{"formula": "rhombohedral NaTlGa₂Cl₈", "sg": "R3̄, no. 148", "xc": "HSE06", "calculated least direct gap [eV]": 6.26, "calculated band gap with spin-orbit coupling [eV]": 5.92, "calculated least direct gap with spin-orbit coupling [eV]": 5.98}
{"formula": "La2GaSn8", "sg": "P4/mmm", "xc": "r²SCAN", "states at Fermi level with spin-orbit coupling [per eV per atom]": 0.51}
{"formula": "tetragonal SrY₂Sn₉", "sg": "P4/mmm, no. 123", "xc": "r²SCAN", "unscreened plasma energy of free electrons [eV]": 6.29, "lowest plasmon [eV]": 13.51, "plasmonic quality −ε1/ε2 at 633 nm": 1.1, "sunlight absorbed by an opaque piece [%]": 22, "daylight through a 10 nm film [%]": 18, "width of hyperbolic range [eV]": 0.00}
{"formula": "monoclinic CsTlI₄", "sg": "P2₁/c, no. 14", "xc": "r2SCAN+rVV10", "distance to the next valence band [eV]": 0.00}